Compound; Space group; System; Theory; Result
As3Ni4Y2Zn; P-4m2; neutral nickel vacancy defect (site 3 of 3), 30-site supercell; r2SCAN meta-GGA; "mean outward shift of the defect site's first shell of neighbours -0.116 Å; largest shift of a host atom 0.274 Å"
Co6Pd(100) surface; I4/mmm; 5.1 Å thin film; r2SCAN+rVV10; largest spin moment on one atom 2.115 μB